First-principles data

DFT (PBEsol) predicts that CsCl-type LaCd (No. 221) has a density ρ of 7.252 g/cc, an average nearest-neighbor distance of 3.344 Å, an a of 3.861 Å and an average nearest-neighbor distance at the 8-coordinate Cd site of 3.344 Å. Measurements on it find a = 3.91 Å (CsCl type (B2)). DFT-LDA predicts that Fe$_{3}$CoB$_{2}$ (No. 42) (-0.8% biaxial strain in the (010) plane) has a magnetization M of 0.84 μB/atom. DFT (PBEsol) predicts that Y2Au2MgSn (P3m1) has a density of states within about 0.2 eV of the Fermi energy of 0.716 states/eV per atom. DFT-LDA predicts that CuCoNi$_{2}$ (No. 187) has a calculated band gap of 0.00 eV. GFN1-xTB (tight binding) predicts that ZrMoS$_{4}$ (No. 187) (remark: doubtful: it relaxed to a cell whose proportions differ from the given one's by over 8%) has an atomic volume of 19.5 Å³/atom. RPBE predicts that SrZn$_{2}$PAs (No. 99) has a harmonic average of the effective mass of holes over crystal directions of 0.323 m_e. PBE+U gives K$_{2}$CdFeF$_{6}$ (No. 123) an a of 4.368 Å and a c of 8.581 Å. PET-OMAD-S (machine-learned potential) predicts that TaTiN (No. 157) has an atomic volume of 12.5 Å³/atom.